Calculated properties

- MnSe (R-3m), neutral Mn vacancy (7-fold site), 24-atom cell: PBEsol (remark: not the ground state) spin polarisation in the vicinity of the Fermi level -6.40 %, total magnetic moment per cell 43.62 Bohr magnetons, max. atomic spin moment m_s 3.861 Bohr magnetons
- Hf3P(010) slab (Cmcm), 15.4 Å thin film: WC density of states N(E) averaged over approximately E_F ± 0.2 eV 0.917 states/eV per atom
- TaW3Se6Te2 (P3m1): r2SCAN+D3(BJ) unit-cell parameter a 3.389 Å, c lattice constant 26.62 Å
- arsenic triselenide (Pnma): HSE06 ρ_calc 4.796 g/cm3, avg. NN distance r_NN 2.409 Å, unit-cell parameter a 12.75 Å, b-axis lattice constant 3.706 Å, c lattice constant 11.34 Å, mean As–neighbor distance (7 nearest neighbors) 2.976 Å; vs expt.: As2Se3 (amorphous, glass): density 4.69 g/cm³
- VWSn (I4/mmm): HSE06 calculated VBM–CBM gap 0.00 eV
- CaAuAl2 (Cmcm), (001) surface, 7.0 Å film: HSE06 (remark: doubtful: it includes the strain energy of another functional's geometry) surface energy σ 1.33 J/m^2
- InSnSe3(001) slab (P-1), 21.6 Å thin film: HSE06 density of states N(E) averaged over approximately E_F ± 0.2 eV 0.185 states/eV per atom
- tetragonal silver cadmium iodide (I-42m): PET-OMat-S (machine-learned potential) cell volume per atom 40.5 Å3/atom
- Mo3S3SeTe2 (Cm), neutral tellurium on the sulfur site (site 2 of 2), supercell size: 36 atoms, reference: pure elements: TM (remark: doubtful: it includes the strain energy of another functional's geometry) ΔE_f 1.09 eV
- Ta2CN (P-6m2): MS1 density of states N(E) averaged over approximately E_F ± 0.2 eV 0.495 states/eV per atom
- KTlCu2Cl4(010) slab (I222), 18.4 Å thin film: SCAN+rVV10 CBM depth below vacuum 3.13 eV
- Zr3TiTe8 (C2/m), neutral tellurium vacancy (site 1 of 4), 24 atoms/cell: HSE03 density of states N(E) averaged over approximately E_F ± 0.4 eV 0.279 states/eV per atom